Computed values

Compound, Method, Shortest N–Rh bond length between adsorbate and surface [Å], r(N–H) within the adsorbate [Å], Intramolecular N–N bond length of the adsorbed species [Å]
N2H4 adsorbed on Rh(100), rev-vdW-DF2, 2.15, 1.03, 1.46